Calculated properties

Q: What does HSE06 hybrid DFT give for ordered Sc0.5In0.5N (space group P4/mmm) (remark: doubtful: it includes the strain energy of another functional's geometry)?
A: The energy per atom referenced to the Amm2 atomic arrangement is 13.32 meV/atom.

Q: What does GGA-PBEsol give for Al2In4B2Sb3As5 (space group P1)?
A: The energy per atom referenced to the Amm2 atomic arrangement is 21.16 meV/atom.

Task: estimate the PET-OMAD-S (machine-learned potential) result for PbSi3C4 (space group Amm2) (Imm2 order).
Answer: energy per atom referenced to the Amm2 atomic arrangement 0.654 meV/atom

Task: estimate the rigid-ion Morse (force field) result for Zr2SrBaO6 (space group P4/mmm) (remark: doubtful).
Answer: energy per atom referenced to the Amm2 atomic arrangement 0.310 meV/atom

Q: What does GGA-PBEsol give for ordered Hf0.25Zr0.75O2 (space group C2/c) (remark: doubtful: it includes the strain energy of another functional's geometry)?
A: The energy per atom referenced to the Amm2 atomic arrangement is 0.047 meV/atom.